Simulation summary

[r2SCAN+rVV10] isolated Cl atom on free-standing 1L h-BN with a hexagonal six-atom pore whose 6 rim atoms are each bonded to one H: ΔZPE (transition state minus adsorbed state) for passage through the sheet = -0.02 eV